formula; space group; method; calculated electronic band gap [eV]
UCCl; C2/m; HSE06 hybrid DFT; 0.00
LiSiS2; P2/m; HSE06 hybrid DFT; 2.92
Rb4SiTe4; P42/nmc; HSE06 hybrid DFT; 2.49
SrSeO4; I41/amd; HSE06 hybrid DFT; 5.86
C10H8Cl2N2S2Sn; C2/c; HSE06 hybrid DFT; 3.45
Pb2SeI2; R-3m; HSE06 hybrid DFT; 1.86
K3SbBr6; P21/c; HSE06 hybrid DFT; 3.80
MnCu5Sn2; P4/mmm; r2SCAN meta-GGA; 0.00
PtSeO3; C2/m; HSE06 hybrid DFT; 2.10
K3CmSb2O6; P-3m1; r2SCAN meta-GGA; 2.61
KLiS5; P-1; HSE06 hybrid DFT; 0.51
Li5ScCl8; Cmmm; HSE06 hybrid DFT; 5.54
Ba2Co4Ge3As; Amm2; r2SCAN meta-GGA; 0.00
(O2)BiF6; P-1; HSE06 hybrid DFT; 2.96
Fr2AgCmBr6; Fm-3m; HSE06 hybrid DFT; 4.09
NaPbVCl6; P312; HSE06 hybrid DFT; 2.86